{"formula": "TiNb2Cd", "sg": "P4mm", "xc": "r²SCAN+rVV10", "remark": "the magnetic order is undecided", "magnetic moment [μB/atom]": 0.00}
{"formula": "lanthanum iron palladium oxide La2FePdO6", "sg": "C2/m, #12", "xc": "r2SCAN", "volume [Å³/atom]": 12.6}
{"formula": "Zr2SeBr5", "sg": "Amm2, #38", "xc": "r2SCAN", "spin polarisation of the current, negative for the minority spin [%]": 0.0, "lowest plasma frequency of any direction [eV]": 0.12, "highest plasma frequency in r2SCAN [eV]": 3.27, "resistivity times mean free path [10⁻¹⁶ Ω m²]": 74.5, "resistivity times mean free path, along the best axis [10⁻¹⁶ Ω m²]": 24.9, "root-mean-square Fermi velocity [10⁵ m/s]": 5.43}
{"formula": "Sr2GeSe4", "sg": "Ama2, #40", "xc": "r2SCAN", "formation energy [eV/atom]": -1.51}
{"formula": "silver magnesium selenide Ag2MgSe2", "sg": "P-3m1, #164", "xc": "DD-r²SCANH with spin-orbit coupling", "excess of the least direct gap over the band gap by DD-r2SCANH [eV]": 0.15}
{"formula": "PbCs2GeCl6", "sg": "R3, #146", "xc": "r2SCAN", "volume [Å³/atom]": 33.5}
{"formula": "cesium copper sulfide CsCu5S3", "sg": "Pmma, #51", "xc": "r2SCAN", "magnetic moment [μB/atom]": 0.00}
{"formula": "AlTeBr3Cl4", "sg": "P213, #198", "xc": "r²SCAN+D4", "density [g/cm³]": 2.90, "energy above competing phases [meV/atom]": 15}
{"formula": "cesium calcium tin oxide Cs2CaSnO4", "sg": "Cmc21, #36", "xc": "r2SCAN", "density [g/cm³]": 4.28, "cohesive energy [eV/atom]": 4.27}
{"formula": "tin fluoride SnF3", "sg": "Fm-3m, #225", "xc": "r²SCAN+rVV10 with independent particles and HSE06's gap", "electronic permittivity by independent particles": 2.42, "Abbe number": 18.7, "spread of the onset of absorption between polarisations [eV]": 0.00, "absorption coefficient at 589 nm [per μm]": 0.00}
{"formula": "In5Se5Br3", "sg": "P3m1, #156", "xc": "r²SCAN+rVV10", "magnetic moment [μB/atom]": 0.00}
{"formula": "AlSi2O8P", "sg": "P1, #1", "xc": "r2SCAN", "static dielectric constant": 4.0}
{"formula": "MgDy2O2Cl4", "sg": "P-4m2, #115", "xc": "r²SCAN+rVV10", "density [g/cm³]": 4.79, "energy above competing phases [meV/atom]": 66}
{"formula": "ordered ThSbTe0.5Se0.5", "sg": "P4mm, #99", "xc": "r²SCAN+rVV10", "formation energy [eV/atom]": -1.32}
{"formula": "calcium beryllium silicide CaBeSi", "sg": "P-6m2, #187", "xc": "r2SCAN", "formation energy [eV/atom]": -0.37}
{"formula": "LiCa4B3O9", "sg": "Cc, #9", "xc": "r²SCAN, of the electrons alone, at long wavelengths", "refractive index": 1.705, "birefringence": 0.037}
{"formula": "CsRbK2(O2)2", "sg": "P-3m1", "xc": "HSE06", "computed least direct gap [eV]": 3.47}
{"formula": "calcium tungsten oxide CaW2O6", "sg": "R32, #155", "xc": "r2SCAN", "density [g/cm³]": 7.35, "energy above competing phases [meV/atom]": 73, "cohesive energy [eV/atom]": 6.44, "states at Fermi level [per eV per atom]": 0.22}
{"formula": "LiMgPdGe", "sg": "F-43m", "xc": "r2SCAN", "volume [Å³/atom]": 15.0}
{"formula": "lithium copper niobium sulfide LiCu2NbS4", "sg": "P-42m, #111", "xc": "r2SCAN", "magnetic moment [μB/atom]": 0.00}
{"formula": "BaHI", "sg": "P4/nmm, #129", "xc": "r2SCAN", "density [g/cm³]": 5.01, "energy above competing phases [meV/atom]": -45, "cohesive energy [eV/atom]": 3.32, "experiment": "density = 4.8 g/cm³ (PbClF type, 298 K)"}
{"formula": "Sb2OF4", "sg": "Imm2, #44", "xc": "r²SCAN+D3", "density [g/cm³]": 3.93, "energy above competing phases [meV/atom]": 83}
{"formula": "lutetium zirconium antimonide Lu2ZrSb2", "sg": "P4/nmm, #129", "xc": "PBEsol with the coupling to phonons", "Sommerfeld coefficient γ [mJ/(mol K²)]": 6.33}
{"formula": "Sr3Cu2Be2As4", "sg": "P-3m1", "xc": "r2SCAN", "plasmonic quality −ε1/ε2 at 633 nm": 0.00, "reflectance at 633 nm [%]": 39, "share of daylight that a film 10 nm thick passes [%]": 34}
{"formula": "Dy2CoAs2", "sg": "P63/mmc", "xc": "r2SCAN", "volume [Å³/atom]": 20.4}
{"formula": "Bi2Ca4Te3Br2", "sg": "P-3m1, #164", "xc": "r²SCAN+rVV10", "density [g/cm³]": 4.99, "energy above competing phases [meV/atom]": 33, "cohesive energy [eV/atom]": 3.85}
{"formula": "BaSn4O8B2", "sg": "C2/c, #15", "xc": "r2SCAN", "density [g/cm³]": 4.55, "energy above competing phases [meV/atom]": 134, "cohesive energy [eV/atom]": 5.33}
{"formula": "magnesium cobalt molybdenum oxide Mg2CoMoO6", "sg": "R3, #146", "xc": "r²SCAN+U", "largest atomic moment [μB]": 2.53, "magnetisation [T]": 0.00, "lead of parallel spins over the best other order [meV per magnetic atom]": -4}
{"formula": "Zr7Sn", "sg": "P4/mmm", "xc": "r2SCAN", "resistivity at 300 K of a square wire 8 nm wide in r2SCAN [μΩ cm]": 91.5}
{"formula": "lithium silver vanadium oxide LiAg2VO4", "sg": "I-42m, #121", "xc": "HSE06", "computed band gap [eV]": 2.87}
{"formula": "intermetallic Hg4In4Pb9", "sg": "I4/m, #87", "xc": "r2SCAN", "density [g/cm³]": 10.67, "cohesive energy [eV/atom]": 2.15, "states at Fermi level [per eV per atom]": 0.457}
{"formula": "2H-NbLiS2", "sg": "P63/mmc, #194", "xc": "G0W0@r²SCAN (with r²SCAN's spin-orbit coupling added)", "computed least direct gap by G0W0 with spin-orbit coupling [eV]": 1.99, "computed excess of the least direct gap over the band gap by G0W0 with spin-orbit coupling [eV]": 0.84}